Zn(0001) on LaAlO3(10−10) (rhombohedral perovskite structure) by r²SCAN+rVV10 (remark: this method failed a lab check: a work of adhesion's change between two substrates) -> work of separation 0.72 J m-2, metal–substrate work of adhesion Wa (not exceeding 2σ_metal) 0.72 J m-2, contact angle 76 degrees
cubic ScAl3(111)/hexagonal Sm(0001) by r²SCAN+rVV10 -> work of separation 2.48 J m-2, shortest film–substrate distance 2.96 angstrom, contact potential Vc 1.06 eV
cubic CdTe(110) covered by cubic K2Te(110) by r²SCAN+rVV10 with HSE06 band edges -> VBO (K2Te − CdTe) -0.52 eV, CBO (K2Te − CdTe) 0.97 eV
cubic Nb3Sn(111)/cubic CeO2(111) by r²SCAN+rVV10 (remark: this method failed a lab check: work of separation) -> work of separation 2.38 J m-2